Computed values

[HSE06 hybrid DFT] an O vacancy with added F near the interface of Al2O3 on Al0.25Ga0.75N(0001), 1.1 Å into the amorphous Al2O3 from interface 2, the N face, (000-1), of Al0.25Ga0.75N against Al2O3 (remark: one site in one model; the defect moves or rebonds away from this site; not checked against measurements): E_bind(F) referenced to F interstitial 5.2 Å deep in a-Al2O3, EF = (EV + EC)/2 of Al0.25Ga0.75N, positive for binding = 3.17 eV, Eb (>0 bound) vs. interstitial F at 5.2 Å in a-Al2O3, EF = E_CBM(Al0.25Ga0.75N) = -0.54 eV